DFT results

Within HSE06-D3(BJ)//r2SCAN+rVV10, the reaction PH2(tBu) → C4H10P* + H* (by P-H scission, with the H going to the surface's O, opening one of the surface's Si-O bonds; PH2(tBu) = (tert-butyl)phosphine) on amorphous SiO$_2$ surface with an OH density of 4.1 nm⁻² (1.45 nm² periodic slab model) (remark: r2SCAN+rVV10 missed its lab check on barriers; a lower path may exist; one patch of a glass that a learned potential made; the slab has a lower form) is found to have a ΔE‡ (from the adsorbed state) of 2.55 eV and an E$_{TS}$ − E(separated reactants) of 1.57 eV. An O atom (bonded to 3 In and 1 Ga; 3.38 Å from the defect) at an O vacancy holding one H (charge +1; as H on metal; the missing O was bonded to 2 In and 1 Zn; nearest metals In at 1.7 Å, In at 2.4 Å, Ga at 3.1 Å, Zn at 3.3 Å and In at 3.6 Å) in underdense amorphous InGaZnO$_4$ of density 4.75 g/cm³ was studied in r2SCAN meta-GGA (remark: such values missed their lab check; a learned potential made the glass), where its ¹⁷O quadrupolar coupling constant C_Q equals 2.57 MHz and its quadrupole asymmetry parameter η equals 0.33.